Calculated properties

Compound; Case; Method; Remark; Result
AlSb:Si (F-43m, [Si] = 1.1×10²¹ cm⁻³, 6.25% of the Sb sublattice); periodically arranged neutral impurities, cell dimensions from r2SCAN+rVV10 for the undoped crystal, no spin-orbit interaction; HSE06 on r2SCAN geometries; this method missed its lab check; "calculated ΔE_g (undoped host, same hole density, jellium background) 0.010 eV; Drude effective mass of the pure host with as many valence-band holes on a homogeneous negative background 0.437 m₀; unscreened free-carrier plasma energy of the dopant-free host under p-type jellium doping to the same carrier concentration 1.84 eV"
beryllium-doped Si₃Ge (P-4m2) containing 7.5×10²⁰ cm⁻³ of substitutional Be_Ge (6.25% of that sublattice); ordered alloy, periodically repeated neutral dopants, lattice constants fixed at the undoped r2SCAN values, no SOC; HSE06 on r2SCAN geometries; this method missed its lab check; "calculated ΔE_g (undoped host, same hole density, jellium background) -0.019 eV; Drude effective mass of the pure host with as many valence-band holes on a homogeneous negative background 0.371 m₀; unscreened free-carrier plasma energy of the dopant-free host under p-type jellium doping to the same carrier concentration 2.37 eV"
InN (space group P6_3mc) doped with 4.5×10²⁰ cm⁻³ of O replacing 1.39% of the N atoms; periodic charge-neutral doping, pristine r2SCAN lattice constants, SOC not included; LAK on r2SCAN geometries; the same calculation in HSE06 missed its lab check; "calculated ΔE_g (undoped host, same electron density, jellium background) -0.009 eV; optical gap widening in a charged cell of the undoped host with as many extra electrons and a uniform positive background 1.274 eV; optical effective mass for the same electron doping modelled by a uniform neutralising background instead of dopants 0.325 m₀; bare plasma frequency ω_p of the dopant-free host with equally many electrons in jellium 1.37 eV"
Cl-doped 2H-WS₂ (P63/mmc) with 2.08% of S sites substituted (7.7×10²⁰ cm⁻³); bulk, neutral dopants in a periodic supercell, pristine r2SCAN+rVV10 lattice constants, 3m site symmetry, SOC neglected; r2SCAN on r2SCAN+rVV10 geometries; "the same calculation in HSE06 missed its lab check; another form is close in energy, and other methods may prefer it"; calculated ΔE_g (undoped host, same electron density, jellium background) -0.003 eV
BP (F-43m) with C replacing 1.56% of the P atoms (6.7×10²⁰ cm⁻³); periodic charge-neutral doping, pristine r2SCAN lattice constants, SOC not included; HSE06 on r2SCAN geometries; this method missed its lab check; "calculated ΔE_g (undoped host, same hole density, jellium background) -0.015 eV; Drude effective mass of the pure host with as many valence-band holes on a homogeneous negative background 0.394 m₀; unscreened free-carrier plasma energy of the dopant-free host under p-type jellium doping to the same carrier concentration 1.53 eV"
cubic SrTiO3 (Pm-3m) with Nb on 12.5% of the Ti sites (2.1×10²¹ cm⁻³); periodic array of neutral dopants, at the undoped r2SCAN lattice, no spin-orbit coupling; LAK on r2SCAN geometries; "the same calculation in HSE06 missed its lab check; forms that distort the whole host were lower"; "calculated ΔE_g (undoped host, same electron density, jellium background) 0.181 eV; optical effective mass for the same electron doping modelled by a uniform neutralising background instead of dopants 0.824 m₀; bare plasma frequency ω_p of the dopant-free host with equally many electrons in jellium 1.87 eV"
AlAs (F-43m) with C replacing 3.12% of the As atoms (6.8×10²⁰ cm⁻³); periodic charge-neutral doping, pristine r2SCAN lattice constants, SOC not included; DFT (r2SCAN); the same calculation in HSE06 missed its lab check; "calculated ΔE_g (undoped host, same hole density, jellium background) 0.025 eV; Drude effective mass of the pure host with as many valence-band holes on a homogeneous negative background 0.554 m₀; unscreened free-carrier plasma energy of the dopant-free host under p-type jellium doping to the same carrier concentration 1.30 eV"
R3m phase of InGaZnO₄ with tungsten impurities occupying 6.25% of the gallium lattice sites (7.7×10²⁰ per cm³); Ga and Zn in separate layers, periodic neutral dopants, undoped r2SCAN lattice, site symmetry 3m, no SOC; LAK on r2SCAN geometries; "the same calculation in HSE06 missed its lab check; another form is close in energy, and other methods may prefer it"; "calculated ΔE_g (undoped host, same electron density, jellium background) 0.010 eV; optical gap widening in a charged cell of the undoped host with as many extra electrons and a uniform positive background 0.990 eV; optical effective mass for the same electron doping modelled by a uniform neutralising background instead of dopants 0.393 m₀; bare plasma frequency ω_p of the dopant-free host with equally many electrons in jellium 1.64 eV"
wurtzite CdSe (P6₃mc) in which 2.78% of the Cd sites hold Al, a dopant density of 4.9×10²⁰ cm⁻³; periodically arranged neutral impurities, cell dimensions from r2SCAN+rVV10 for the undoped crystal, no spin-orbit interaction; HSE06 on r2SCAN geometries; this method missed its lab check; "calculated ΔE_g (undoped host, same electron density, jellium background) -0.058 eV; optical gap widening in a charged cell of the undoped host with as many extra electrons and a uniform positive background 1.222 eV; optical effective mass for the same electron doping modelled by a uniform neutralising background instead of dopants 0.312 m₀; bare plasma frequency ω_p of the dopant-free host with equally many electrons in jellium 1.47 eV"
InSb (F-43m) with S on 3.12% of the Sb sites (4.5×10²⁰ cm⁻³); periodic array of neutral dopants, at the undoped r2SCAN+rVV10 lattice, no spin-orbit coupling; DFT (r2SCAN); the same calculation in HSE06 missed its lab check; calculated ΔE_g (undoped host, same electron density, jellium background) -0.002 eV
SiGe (F-43m) with V on 1.56% of the Si sites (3.7×10²⁰ cm⁻³); ordered alloy, periodic array of neutral dopants, at the undoped r2SCAN lattice, no spin-orbit coupling; TASK on r2SCAN geometries; the same calculation in HSE06 missed its lab check; "calculated ΔE_g (undoped host, same hole density, jellium background) 0.009 eV; Drude effective mass of the pure host with as many valence-band holes on a homogeneous negative background 0.273 m₀; unscreened free-carrier plasma energy of the dopant-free host under p-type jellium doping to the same carrier concentration 1.36 eV"
HfS₂ (P-3m1) with 5.56% of the S sites occupied by N (1.7×10²¹ cm⁻³); neutral dopants periodically arranged in the layered bulk, cell fixed to the undoped r2SCAN+rVV10 one, spin-orbit interaction omitted; TASK on r2SCAN+rVV10 geometries; the same calculation in HSE06 missed its lab check; "calculated ΔE_g (undoped host, same hole density, jellium background) 0.064 eV; Drude effective mass of the pure host with as many valence-band holes on a homogeneous negative background 0.971 m₀; unscreened free-carrier plasma energy of the dopant-free host under p-type jellium doping to the same carrier concentration 1.53 eV"